DFT results

According to HSE06@PBE, Mg2Hg3Zn3S8 (#156) (under biaxial strain of +2% in the (0001) plane, other dimensions fixed) has a computed smallest direct gap of 1.253 eV.

At the LDA level, tetragonal CsO2 ((001) biaxial strain, ε = +1%) shows a lowest zone-centre optic mode frequency (negative when imaginary) of 142.5 1/cm.

According to r²SCAN+rVV10, Pt2S3Se (#156) has an average electron effective mass of 0.28 m0.

According to HSE06@PBE, KNaSbNbO6 (#216) has a computed band gap of 4.13 eV.

According to PBE+D3, Zn2AgBiO4 (#26) has an average DOS within approximately ±0.4 eV of the Fermi level of 0.316 states/eV per atom.

According to PBE, YSc6AlN8 (#25) has a formation energy from the elements of -1.72 eV atom⁻¹.

According to rev-vdW-DF2, Mo4Se7Te (#8) (+2% [001] uniaxial strain) has a hole effective mass (harmonic mean over directions) of 1.030 m0, a total energy per atom referenced to zero strain of 3.831 meV/atom and a σ (uniaxial, tension positive) of 2.959 GPa.

According to WC, rhombohedral Sb (-0.5% [11-20] uniaxial strain) (remark: doubtful) has an average DOS within approximately ±0.2 eV of the Fermi level of 0.088 states/eV per atom.

At the PET-MAD-S 1.6 (machine-learned potential) level, W3MoO12 (P4/mmm) shows a bulk modulus of 218 GPa.

At the PBEsol level, Ga4P3Sb (#38) (+1% [100] uniaxial strain) shows a total energy per atom referenced to zero strain of 0.755 meV/atom and a σ (uniaxial, tension positive) of 1.118 GPa.

At the r2SCAN level, In2GeSiO7 (#8) ((001) biaxial strain, ε = +1.5%) shows a d_max from O to its first coordination shell of 1.753 Å and a strain component in the direction normal to (001) of -1.579 %.

According to AM05, CsBiO2 (C2/c) has a V/N of 24.7 Å³/atom.

At the Stillinger-Weber (force field) level, Zn3SeTe2 (#156) shows a V/N of 26.4 Å³/atom.

At the PBEsol level, rock-salt HgS (Fm-3m) shows a formation energy from the elements of -0.06 eV atom⁻¹. Measurements on HgS (α (cinnabar), P3121) find a formation enthalpy of -58.2 kJ/mol (298 K).

According to PBE, Ba2RuNbO6 (#123) has a formation energy from the elements of -2.42 eV atom⁻¹.

At the PBE level, BaCuB2O5 (#5) (under biaxial strain of +4.5% in the (001) plane, other dimensions fixed) shows a magnetic moment of 0.11 Bohr magnetons per atom.